Computed values

| crystal | space group | method | density [g/cm³] | energy above competing phases [meV/atom] | cohesive energy [eV/atom] |
|---|---|---|---|---|---|
| LiO2Ru | C2/m, No. 12 | r²SCAN | 6.29 | 86 | 4.82 |